Computed values

Calculations on NaLiO in P63/mmc with r2SCAN (remark: without LO-TO splitting) yield a highest-frequency Γ mode without LO–TO splitting of 556 cm^-1.
With r2SCAN+rVV10, we obtain for NiTe in R3m a mass density of 8.21 g/cc, an energy above the convex hull of competing phases of -4 meV per atom, a crystal binding energy relative to isolated atoms of 3.92 eV atom⁻¹ and an electronic density of states at the Fermi level N(E_F) of 0.52 per eV per atom. Experiment gives NiTe (P63/mmc) a cohesive energy of 660 kJ/mol (heats of formation). Experiment gives NiTe (imgreite, P63/mmc) a density of 8.47 g/cm³ (calculated from X-ray cell).
Calculations on NdRe2Si2 in Imma with PBEsol, fully quasi-harmonic yield a PBEsol orientation-averaged coefficient of linear thermal expansion α at room temperature in the full quasiharmonic approximation of 6.6 10⁻⁶/K.
With r2SCAN, we obtain for CuScIn2Cl6 in Fm-3m a heat of formation of -1.46 eV atom⁻¹.
Calculations on SnS in Pnma with vdW-DF-cx yield a magnetic moment per atom of 0.00 μB/atom.
With r2SCAN+rVV10, we obtain for AuSbAs in P213 a mass density of 9.69 g/cc, an energy above the convex hull of competing phases of 15 meV per atom, a crystal binding energy relative to isolated atoms of 3.25 eV atom⁻¹ and an electronic density of states at the Fermi level N(E_F) of 0.44 per eV per atom.
Calculations on Ta3C2N in R-3m with r2SCAN yield a volume of 10.9 Å3/atom.
Calculations on BaCuPb in P63/mmc with r2SCAN yield a mass density of 7.22 g/cc, an energy above the convex hull of competing phases of 177 meV per atom, a crystal binding energy relative to isolated atoms of 3.27 eV atom⁻¹ and an electronic density of states at the Fermi level N(E_F) of 0.84 per eV per atom.